Calculated properties

r2SCAN+rVV10 gives O-covered Ru(10-10) at a coverage of 17.4 O atoms/nm², starting from the clean surface (lateral cell area of 0.92 nm²) (remark: a rebuilt layer, which a real surface needn't reach; from a provisional projection; r2SCAN+rVV10's magnetism here may be an artefact) a mean O-Ru ICOHP (added O bonded to 3 Ru) of -3.36 eV and a mean O-Ru bond order ICOBI (added O bonded to 3 Ru) of 0.47.